rSCAN predicts that Al3InP3Sb in Pmm2, no. 25 (+2% uniaxial deformation along [001], cell otherwise fixed) (remark: doubtful) has a harmonic mean of the directional hole effective masses of 0.279 mₑ.